compound & space group & case & method & remark & result \\
\hline
FeSe & - & atomically thin sheet & DFT-PBE & doubtful & WF 4.40 eV \\
Zn$_3$CdS$_2$Se$_2$ & #156 & +1.2% strain applied along the [1-100] axis & DFT-PBE & - & energy relative to the unstrained structure 0.607 meV atom⁻¹; longitudinal stress in uniaxial tension (+) or compression (−) 0.784 GPa \\